{"compound": "Pt₅Cu", "space_group": "Cmmm", "method": "PET-OMat-S (machine-learned potential)", "cell volume per atom [A^3/atom]": 15.0}
{"compound": "NaTlS₂", "space_group": "C2/m", "method": "PBEsol", "cell volume per atom [A^3/atom]": 21.9}
{"compound": "TaNiB", "space_group": "Cmcm", "method": "r2SCAN", "cell volume per atom [A^3/atom]": 11.0}
{"compound": "Rb₃LaCl₆", "space_group": "C2/m", "method": "PBEsol", "cell volume per atom [A^3/atom]": 36.3}
{"compound": "Hf₃TiZn", "space_group": "Cmcm", "method": "PBEsol", "remark": "doubtful: it relaxed to a cell whose proportions differ from the given one's by over 8%", "cell volume per atom [A^3/atom]": 18.9}
{"compound": "Sn2Si3C2Ge3", "space_group": "I-4m2", "method": "LDA", "cell volume per atom [A^3/atom]": 17.9}
{"compound": "CuGeAsSe", "space_group": "R3m", "method": "PBEsol", "cell volume per atom [A^3/atom]": 21.4}
{"compound": "In₆NP₄As", "space_group": "R3", "method": "r2SCAN", "cell volume per atom [A^3/atom]": 24.1}